Calculated properties

Calculations on Br/InP(110) with 8.2 Br atoms nm⁻² adsorbed on the originally clean surface (in-plane supercell area: 1.47 nm2) with rev-vdW-DF2//r²SCAN+rVV10 (remark: a rebuilt layer, which a real surface needn't reach; r2SCAN+rVV10 missed its lab check on level shifts) yield a vacuum potential energy step change from the unmodified surface, relative to the deep-slab potential of 1.54 eV.
Calculations on an O vacancy defect paired with a Hf substitutional on La in hexagonal lanthanum(III) oxide (No. 164) (q = +1, O site (6 × La, 2.73 Å)) with r²SCAN (remark: leaves out electrons in basins with no nucleus) yield a net atomic charge from Bader analysis for one O atom 2.1 Å from the center of the defect of -1.39 e, a net atomic charge from Bader analysis for one O atom 2.2 Å from the center of the defect of -1.36 e, a net atomic charge from Bader analysis for one O atom 2.5 Å from the center of the defect of -1.43 e, a net atomic charge from Bader analysis for one La atom 3.0 Å from the center of the defect of 1.96 e, a La Bader charge averaged over 2 atoms located 3.1 Å from the center of the defect of 1.96 e and a net atomic charge from Bader analysis for one La atom 3.2 Å from the center of the defect of 1.99 e.